MoNbN₂ in #58 / r2SCAN / average DOS within approximately ±0.2 eV of the Fermi level: 0.444 states/eV per atom
LaYPdZn in Amm2 / HSE06 / average DOS within approximately ±0.2 eV of the Fermi level: 0.793 states/eV per atom / avg. Fermi velocity vF: 3.291 10⁵ m/s
BaFeRhP2 in I-4m2, +1% uniaxial strain along [001], other dimensions held / HSE06 / average DOS within approximately ±0.2 eV of the Fermi level: 0.252 states/eV per atom / strain energy per atom: 0.759 meV per atom / stress along the uniaxial loading direction (positive for tension): 1.283 GPa
SnNi₄Lu in #216 / PBEsol / average DOS within approximately ±0.2 eV of the Fermi level: 0.846 states/eV per atom / isotropically averaged Drude plasma energy: 2.873 eV / mean ρ0 × λ over crystal directions: 17.13 10⁻¹⁶ Ω m²
Ga₂Ir₂YMg in #164, -1% isotropic strain within the (0001) plane / BLYP / average DOS within approximately ±0.2 eV of the Fermi level: 0.307 states/eV per atom
La2GaSe in R-3m / LDA / average DOS within approximately ±0.2 eV of the Fermi level: 0.611 states/eV per atom
ZrCuIn in P63/mmc / MS0 / average DOS within approximately ±0.2 eV of the Fermi level: 0.280 states/eV per atom
HfPt₂Ge₂ in #139 / r2SCAN / average DOS within approximately ±0.2 eV of the Fermi level: 0.439 states/eV per atom
WMo2Pt in P42/mmc / sX-LDA / average DOS within approximately ±0.2 eV of the Fermi level: 0.694 states/eV per atom
trigonal barium disilicide in #164, -0.75% isotropic strain within the (11-20) plane / WC / average DOS within approximately ±0.2 eV of the Fermi level: 0.336 states/eV per atom / avg. Fermi velocity vF: 5.534 10⁵ m/s
Nb6ReAl in Pm-3 / TASK / average DOS within approximately ±0.2 eV of the Fermi level: 0.576 states/eV per atom
SnHf₂ in #140, in the unit cell of Hf₂Ge / OFR2 / average DOS within approximately ±0.2 eV of the Fermi level: 0.313 states/eV per atom
Ti₃C₂N in #139 / optB86b-vdW / average DOS within approximately ±0.2 eV of the Fermi level: 0.272 states/eV per atom
YHfPt4Si2 in P-6m2, on the lattice of YHfPt4Ga2 / HSE06 / average DOS within approximately ±0.2 eV of the Fermi level: 0.135 states/eV per atom
PtRh in #123 / HSE06 / average DOS within approximately ±0.2 eV of the Fermi level: 1.280 states/eV per atom
Cu₃Pt in #139 / vdW-DF2 / average DOS within approximately ±0.2 eV of the Fermi level: 0.317 states/eV per atom / energy difference ΔE with respect to the Pm-3m phase: 3.10 meV per atom
IrZnF₆ in #148 / LDA / average DOS within approximately ±0.2 eV of the Fermi level: 0.849 states/eV per atom / degree of spin polarisation around EF: -94.61 % / highest spin magnetic moment among all atomic sites: 0.476 μ_B
Hg4SiGe3 in R3m / AM05+SOC / average DOS within approximately ±0.2 eV of the Fermi level: 0.434 states/eV per atom
Mo₄CoNb in #35, +2.4% isotropic strain within the (001) plane / SCAN / average DOS within approximately ±0.2 eV of the Fermi level: 0.734 states/eV per atom
Ru₃Ta₂Hf in #123, in the unit cell of HfZr₂Ru₃ / LDA / average DOS within approximately ±0.2 eV of the Fermi level: 1.300 states/eV per atom
V2Ru3 in I4/mmm / HSE06 / average DOS within approximately ±0.2 eV of the Fermi level: 0.455 states/eV per atom
GaNi₂Ta in #123, in the unit cell of VNi₂Ga / MS0 / average DOS within approximately ±0.2 eV of the Fermi level: 0.645 states/eV per atom / avg. Fermi velocity vF: 4.527 10⁵ m/s
MgZnAl in I4mm / HSE06 (remark: doubtful: the k-mesh, or the interpolation on it, may be too coarse) / average DOS within approximately ±0.2 eV of the Fermi level: 0.301 states/eV per atom / avg. Fermi velocity vF: 12.65 10⁵ m/s
Au2PdSn in I-4m2 / PBEsol / average DOS within approximately ±0.2 eV of the Fermi level: 0.456 states/eV per atom / avg. Fermi velocity vF: 6.873 10⁵ m/s / VRH shear modulus G: 19.03 GPa / polycrystalline Young's modulus (Hill): 54.70 GPa / elastic modulus C11: 159.4 GPa / elastic modulus C12: 139.5 GPa